Computed values

SeSnTeZn (space group Pmn21) by rVV10 -> compression modulus 21 GPa
CoMgSb (space group F-43m) by HISS -> volume 17.5 A^3/atom
As4In5N (space group R3m) by DFT (PBEsol) -> calculated band gap E_g 0.00 eV
CsNaS (space group R-3m) by r2SCAN meta-GGA -> m_e* 0.36 mₑ
InScY4Sb6 (space group Cm) by r2SCAN+SOC -> volume 35.6 A^3/atom
NaGeP (space group R3m) by DFT (PBEsol) -> formation energy from the elements -0.30 eV atom⁻¹
AuPdRhZr (space group Pmmm), uniaxial ε_[010] = +1.6%, ε_⊥ = 0 by DFT (PBEsol) (remark: without LO-TO splitting) -> highest-frequency Γ mode without LO–TO splitting 193 1/cm
SSeW (space group P3m1) by rVV10 -> lowest zone-center optical phonon frequency (negative if imaginary) 15.10 1/cm